Simulation summary

| crystal | system | theory | remark | binding energy (positive if bound) relative to a free H atom and a free OH radical (charge +2 before and after) [eV] | binding energy (positive if bound) relative to a free H atom and a free OH radical (charge +1 before and after) [eV] | binding energy (positive if bound) relative to a free H atom and a free OH radical (charge 0 before and after) [eV] | binding energy (positive if bound) relative to a free H atom and a free OH radical (Fermi level at the VBM of Ge) [eV] | binding energy (positive if bound) relative to a free H atom and a free OH radical (Fermi level at mid-gap of Ge) [eV] | binding energy (positive if bound) relative to a free H atom and a free OH radical (Fermi level at the CBM of Ge) [eV] |
|---|---|---|---|---|---|---|---|---|---|
| O vacancy with added H and OH near the interface of GeO2 on Ge(001) | a-GeO2 side of interface 1, d = 0.4 Å | HSE06 | one site in one model; a lower structure may be missing; not checked against measurements | 6.38 | 5.26 | 5.95 | 5.95 | 5.95 | 5.95 |